- orthorhombic MnFe3Co4B4 (Amm2, no. 38): PBE net magnetization 0.83 μB per atom
- trigonal CoPdNi(11-20) (P3m1, no. 156), 6.5 Å thick layer: PBEsol net magnetization 0.97 μB per atom
- D03 Fe3Co(110) (Fm-3m, no. 225), 6.0 Å thick layer: r²SCAN+rVV10 net magnetization 2.60 μB per atom
- V4GaS8 (F-43m), (001) surface, 14.4 Å film: WC net magnetization 0.25 μB per atom